DFT results

PBEsol predicts that P substituting for Te (site 1 of 2) in Y8GaTe4S3 (R-3m) (1 in 8) has a substitution energy of -0.42 eV.

PBEsol predicts that an aluminum-for-silicon substitution (Al_Si) (site 4 of 6) in Si6Ge5Sn (Pm, No. 6) (1/24 substitution) has a substitution energy of 0.57 eV.

HSE06 gives a titanium-for-magnesium substitution (Ti_Mg) in wurtzite MgTe (1/24 substitution) a substitution energy of 0.82 eV.

LDA predicts that Zn substituting for Ru in CsCl-type RuSi (Pm-3m) (1 in 16) (remark: doubtful: it includes the strain energy of another functional's geometry) has a substitution energy of 3.17 eV.

r2SCAN+D3(BJ)+SOC gives Si substituting for Sn in BeAg2SnS4 (I-42m) (1 in 4) (remark: doubtful: it includes the strain energy of another functional's geometry) a substitution energy of -0.62 eV.

N12 predicts that a ruthenium-for-rhodium substitution (Ru_Rh) in InCuPdRh (F-43m, No. 216) (1/8 substitution) (remark: doubtful) has a substitution energy of 1.38 eV.

r2SCAN gives a sulfur-for-boron substitution (S_B) in Cr2B (I4/mcm, No. 140) (1/8 substitution) a substitution energy of 1.27 eV.

PBEsol predicts that a bismuth-for-lead substitution (Bi_Pb) (site 1 of 2) in Pb2CaSrTe4 (P2/m, No. 10) (1/8 substitution) (remark: doubtful) has a substitution energy of 1.49 eV.